Calculated properties

| Crystal | Symmetry | Theory | V/N [Å³ per atom] |
|---|---|---|---|
| Ga2Se2S | Cm | PBEsol | 26 |
| Mg2Sc2Cd3Zn | P-4m2 | SG4 | 20 |